According to r²SCAN, an In atom (bonded to 5 O at 2.05 to 2.27 Å) in amorphous InGaZnO$_4$ generated with a cooling rate of 270 K/ps (no defects, quench #7) (remark: such values missed their lab check, which had only other elements; a learned potential made the glass) has a QCC C_Q for In-115 of -193 MHz and a quadrupolar asymmetry of 0.79.

According to LAK on r²SCAN geometries, an In atom (bonded to 5 O; to 6 O without the defect; 2.37 Å from the defect) at an O vacancy holding one H (charge -1; as H on metal; the missing O was bonded to 3 In; nearest metals In at 2.1 Å, In at 2.2 Å, In at 2.4 Å, Ga at 2.9 Å and In at 3.5 Å) in amorphous In-Ga-Zn-O (In:Ga:Zn = 10:1:1) (remark: such values missed their lab check, which had only other elements; a learned potential made the glass; it may ionize in a larger cell; metals trap two of the electrons, and in HSE06 such forms are almost never as stable as charge +1; includes a lasting rearrangement of the glass; the sign means little, as η is near 1) has a QCC C_Q for In-115 of 178 MHz.

At the LAK on r²SCAN geometries level, an In atom (bonded to 5 O at 2.07 to 2.24 Å) in a-In-Ga-O (cation ratio In:Ga = 3:1) (no defects, quench #2) (remark: such values missed their lab check, which had only other elements; a learned potential made the glass) shows a QCC C_Q for In-115 of 204 MHz.

At the HSE06 on r²SCAN geometries level, an In atom (bonded to 6 O; to 5 O without the defect; 3.80 Å from the defect) at an O vacancy holding two H (charge 0; as two H on metals; the missing O was bonded to 3 In; nearest metals In at 2.0 Å, In at 2.1 Å, In at 2.3 Å, In at 2.8 Å and In at 3.3 Å) in a-In-Zn-O (cation ratio In:Zn = 5:1) (remark: such values missed their lab check, which had only other elements; a learned potential made the glass) shows a QCC C_Q for In-115 of 267 MHz.